Computed values

compound	symmetry	system	theory	elastic strain energy [meV per atom]	mean in-plane normal stress in the tension-positive convention [GPa]
monoclinic PNO	Cc	+3% equibiaxial strain in (001)	GGA-PBEsol	4.902	2.185